Simulation summary

- LaSi2 (P4_132): r²SCAN (remark: doubtful: the cell is unstable against strain in DFT) c11 -71.78 GPa, c12 159.2 GPa, c44 21.27 GPa